## O6ReW (P4/mmm, No. 123), at 7.5 GPa
PBE results
density of states N(E) averaged over approximately E_F ± 0.2 eV: 0.162 states/eV per atom

## MoTaTi (Imma, No. 74)
r2SCAN+rVV10 results
density of states N(E) averaged over approximately E_F ± 0.2 eV: 0.833 states/eV per atom

## Cu2Te2Tl (I4/mmm, No. 139), at 1 GPa
PBE results
density of states N(E) averaged over approximately E_F ± 0.2 eV: 0.346 states/eV per atom

## Cd3In (Immm, No. 71)
PW91 results
density of states N(E) averaged over approximately E_F ± 0.2 eV: 0.320 states/eV per atom
Fermi-surface average of v_F: 12.34 10⁵ m/s

## TiW (Imma, No. 74)
PBE results
density of states N(E) averaged over approximately E_F ± 0.2 eV: 1.181 states/eV per atom
Fermi-surface average of v_F: 3.388 10⁵ m/s
intraband plasma frequency ω_p (isotropic average): 5.197 eV
product of resistivity and electron mean free path, averaged over directions: 7.612 10⁻¹⁶ Ω m²

## ordered Co2In0.5Al0.5B2 (Cmmm, No. 65)
LAK results
density of states N(E) averaged over approximately E_F ± 0.2 eV: 0.524 states/eV per atom

## CuInSn2 (P-6m2)
PBEsol results
remark: doubtful
density of states N(E) averaged over approximately E_F ± 0.2 eV: 0.414 states/eV per atom

## CoNiPdPt (Pmmm, No. 47)
LDA (VWN) results
density of states N(E) averaged over approximately E_F ± 0.2 eV: 1.524 states/eV per atom
Fermi-surface average of v_F: 2.593 10⁵ m/s
spin polarization ratio near the Fermi energy: -68.82 %
maximum site-projected spin moment: 1.951 μB

## ZrNbCN (P4/mmm)
rSCAN results
density of states N(E) averaged over approximately E_F ± 0.2 eV: 0.361 states/eV per atom
Fermi-surface average of v_F: 7.858 10⁵ m/s

## Y2PdInSn4 (P4/mmm), +3% uniaxial strain along [110], other dimensions held
PBEsol results
density of states N(E) averaged over approximately E_F ± 0.2 eV: 0.508 states/eV per atom
elastic strain energy: 6.461 meV/atom
axial stress under uniaxial loading (tensile positive): 2.933 GPa

## Mn3Sn2V3 (Pm, No. 6), uniaxially strained by +2% along [010]
PBEsol results
remark: doubtful
density of states N(E) averaged over approximately E_F ± 0.2 eV: 0.818 states/eV per atom
spin polarization ratio near the Fermi energy: 10.54 %
maximum site-projected spin moment: 1.746 μB
elastic strain energy: 3.375 meV/atom
axial stress under uniaxial loading (tensile positive): 3.742 GPa

## ordered Cu3Al0.5Ga0.5 (Pmm2, No. 25)
PBEsol results
density of states N(E) averaged over approximately E_F ± 0.2 eV: 0.322 states/eV per atom

## Zr2Ti2VN5 (R-3m), -1.6% biaxial strain in the (0001) plane
r2SCAN+rVV10 results
density of states N(E) averaged over approximately E_F ± 0.2 eV: 0.416 states/eV per atom

## CuMg4As3 (P-6m2)
r2SCAN results
density of states N(E) averaged over approximately E_F ± 0.2 eV: 0.101 states/eV per atom

## SnHfS2Te2 (Pm)
PBE+D3(BJ) results
density of states N(E) averaged over approximately E_F ± 0.2 eV: 0.274 states/eV per atom

## post-perovskite calcium iridate, +1.6% equibiaxial strain in (001)
PBE results
density of states N(E) averaged over approximately E_F ± 0.2 eV: 0.674 states/eV per atom
maximum site-projected spin moment: 0.000 μB